First-principles data

- marcasite-type RuTe2 (Pnnm), +3.6% uniaxial strain along [100]: DFT-PBE lowest optical phonon at the zone centre (negative if imaginary) 96.42 cm⁻¹
- MgZn2-type BaMg₂: DFT (LDA) lattice constant a 6.452 Å, lattice constant c 10.28 Å, density 3.331 g/cm³, mean distance to the nearest neighbour 3.323 Å [measured: a = 6.649, c = 10.676 Å (MgZn2 type (C14))]
- MoSnSi (P3₂12), -3% biaxial strain in the (0001) plane: DFT-PBEsol lattice constant a 4.758 Å, lattice constant c 7.146 Å, density 8.631 g/cm³, mean distance to the nearest neighbour 2.695 Å, shortest distance from Mo to its first shell of neighbours 2.681 Å, longest distance from Mo to its first shell of neighbours 2.793 Å
- SiGeS₄ (P2₁): revPBE mean electron mass 1.23 electron masses